At the EAM (force field) level, Ta<sub>2</sub>PtAl<sub>3</sub> (R-3m) (remark: doubtful: it relaxed to a cell whose proportions differ from the given one's by over 8%) shows an elastic constant C44 of 33.58 GPa, a Poisson's ratio (Hill average) of 0.387, a longitudinal speed of sound in a polycrystal of 4.100 km/s, a transverse speed of sound in a polycrystal of 1.761 km/s and an elastic Debye temperature of 231.0 K.